First-principles data

Task: estimate the RPBE//rev-vdW-DF2 result for the reaction MoO(PhEt)* → Mo(PhEt)* + O* on Mo(111) (PhEt: ethylbenzene).
Answer: activation barrier from the adsorbed reactant 0.57 eV